First-principles data

Formula	Symmetry	Method	Result
CaIn8Li4	I4/mmm	DFT-r2SCAN	plasma frequency 4.89 eV; root-mean-square Fermi velocity 7.12 ×10⁵ m/s; bulk resistivity × electron mean free path 16.7 ×10⁻¹⁶ Ω m²; smallest principal plasma frequency 4.23 eV; largest principal plasma frequency 5.99 eV; resistivity scaling figure of merit ρλ for the best axis 12.7 ×10⁻¹⁶ Ω m²
YTiIr2Ga	I-4m2	DFT-r2SCAN	plasma frequency 3.75 eV; root-mean-square Fermi velocity 4.09 ×10⁵ m/s; bulk resistivity × electron mean free path 15.0 ×10⁻¹⁶ Ω m²; smallest principal plasma frequency 3.29 eV; largest principal plasma frequency 3.96 eV; resistivity scaling figure of merit ρλ for the best axis 13.0 ×10⁻¹⁶ Ω m²
ordered Sr0.75Ca0.25Mg2	R3m	DFT-r2SCAN	plasma frequency 4.20 eV; root-mean-square Fermi velocity 5.07 ×10⁵ m/s; bulk resistivity × electron mean free path 16.0 ×10⁻¹⁶ Ω m²; smallest principal plasma frequency 4.18 eV; largest principal plasma frequency 4.23 eV; resistivity scaling figure of merit ρλ for the best axis 15.9 ×10⁻¹⁶ Ω m²
Pd3SbSr	Imma	DFT-r2SCAN	plasma frequency 3.45 eV; root-mean-square Fermi velocity 5.30 ×10⁵ m/s; bulk resistivity × electron mean free path 23.0 ×10⁻¹⁶ Ω m²; smallest principal plasma frequency 2.98 eV; largest principal plasma frequency 3.69 eV; resistivity scaling figure of merit ρλ for the best axis 19.8 ×10⁻¹⁶ Ω m²
Sr2YPdO6	Fm-3m	DFT-r2SCAN	plasma frequency 1.82 eV; root-mean-square Fermi velocity 2.10 ×10⁵ m/s; bulk resistivity × electron mean free path 32.5 ×10⁻¹⁶ Ω m²; transport spin polarization -100 %
AuSn2	Pnnm	DFT-r2SCAN	plasma frequency 5.73 eV; root-mean-square Fermi velocity 9.97 ×10⁵ m/s; bulk resistivity × electron mean free path 16.1 ×10⁻¹⁶ Ω m²; smallest principal plasma frequency 4.18 eV; largest principal plasma frequency 6.64 eV; resistivity scaling figure of merit ρλ for the best axis 11.8 ×10⁻¹⁶ Ω m²
ZrFe6Ga6	Immm	DFT-r2SCAN	plasma frequency 2.92 eV; root-mean-square Fermi velocity 3.56 ×10⁵ m/s; bulk resistivity × electron mean free path 22.9 ×10⁻¹⁶ Ω m²; smallest principal plasma frequency 2.64 eV; largest principal plasma frequency 3.18 eV; resistivity scaling figure of merit ρλ for the best axis 21.6 ×10⁻¹⁶ Ω m²
Fe2GeLaN	Cmcm	DFT-r2SCAN	plasma frequency 0.57 eV; root-mean-square Fermi velocity 2.23 ×10⁵ m/s; bulk resistivity × electron mean free path 372 ×10⁻¹⁶ Ω m²; smallest principal plasma frequency 0.36 eV; largest principal plasma frequency 0.76 eV; resistivity scaling figure of merit ρλ for the best axis 231 ×10⁻¹⁶ Ω m²
AsCaGeRu2	I4mm	DFT-r2SCAN	plasma frequency 3.72 eV; root-mean-square Fermi velocity 4.16 ×10⁵ m/s; bulk resistivity × electron mean free path 16.1 ×10⁻¹⁶ Ω m²; smallest principal plasma frequency 3.49 eV; largest principal plasma frequency 4.13 eV; resistivity scaling figure of merit ρλ for the best axis 12.5 ×10⁻¹⁶ Ω m²
B2Ca2Rh5Ti	P4/mbm	DFT-r2SCAN	plasma frequency 3.31 eV; root-mean-square Fermi velocity 4.62 ×10⁵ m/s; bulk resistivity × electron mean free path 22.4 ×10⁻¹⁶ Ω m²; smallest principal plasma frequency 3.24 eV; largest principal plasma frequency 3.45 eV; resistivity scaling figure of merit ρλ for the best axis 19.4 ×10⁻¹⁶ Ω m²
BaPt6Si4	P1	DFT-r2SCAN	plasma frequency 2.39 eV; root-mean-square Fermi velocity 3.44 ×10⁵ m/s; bulk resistivity × electron mean free path 32.2 ×10⁻¹⁶ Ω m²; smallest principal plasma frequency 2.11 eV; largest principal plasma frequency 2.67 eV; resistivity scaling figure of merit ρλ for the best axis 26.6 ×10⁻¹⁶ Ω m²
Ir4SnTiZn2	P4/mmm	DFT-r2SCAN	plasma frequency 3.78 eV; root-mean-square Fermi velocity 5.69 ×10⁵ m/s; bulk resistivity × electron mean free path 21.8 ×10⁻¹⁶ Ω m²; smallest principal plasma frequency 3.27 eV; largest principal plasma frequency 4.64 eV; resistivity scaling figure of merit ρλ for the best axis 13.2 ×10⁻¹⁶ Ω m²
ordered Ta1.5Nb1.5B2	Amm2	DFT-r2SCAN	plasma frequency 4.66 eV; root-mean-square Fermi velocity 6.50 ×10⁵ m/s; bulk resistivity × electron mean free path 15.3 ×10⁻¹⁶ Ω m²; smallest principal plasma frequency 4.25 eV; largest principal plasma frequency 5.39 eV; resistivity scaling figure of merit ρλ for the best axis 11.8 ×10⁻¹⁶ Ω m²
CrRh4Zn3	P4/mmm	DFT-r2SCAN	plasma frequency 4.01 eV; root-mean-square Fermi velocity 4.70 ×10⁵ m/s; bulk resistivity × electron mean free path 15.0 ×10⁻¹⁶ Ω m²; smallest principal plasma frequency 3.98 eV; largest principal plasma frequency 4.03 eV; resistivity scaling figure of merit ρλ for the best axis 14.7 ×10⁻¹⁶ Ω m²
Rh5Sn2Y	Immm	DFT-r2SCAN	plasma frequency 3.12 eV; root-mean-square Fermi velocity 2.73 ×10⁵ m/s; bulk resistivity × electron mean free path 16.2 ×10⁻¹⁶ Ω m²; smallest principal plasma frequency 2.70 eV; largest principal plasma frequency 3.62 eV; resistivity scaling figure of merit ρλ for the best axis 12.8 ×10⁻¹⁶ Ω m²
Ag6Au	R-3m	DFT-r2SCAN	plasma frequency 8.12 eV; root-mean-square Fermi velocity 12.8 ×10⁵ m/s; bulk resistivity × electron mean free path 9.91 ×10⁻¹⁶ Ω m²; smallest principal plasma frequency 7.95 eV; largest principal plasma frequency 8.21 eV; resistivity scaling figure of merit ρλ for the best axis 9.69 ×10⁻¹⁶ Ω m²